Calculated properties

Within hybrid DFT (HSE06), a zinc substitutional on gallium neighboring a cadmium substitutional on gallium (Zn(Ga)–Cd(Ga)) in zinc-blende GaP (charge -1, spin 1/2, about Cs symmetry, nucleus: P with 3 Ga at 2.34 to 2.36 Å and 1 Zn at 2.39 Å, 3.69 Å from the atom with the most spin) (remark: the isotropic part lacks core polarization) is found to have an isotropic ³¹P hyperfine coupling constant of 90.3 MHz and a ³¹P anisotropic hyperfine coupling constant b (A∥ = a + 2b) of 46.9 MHz.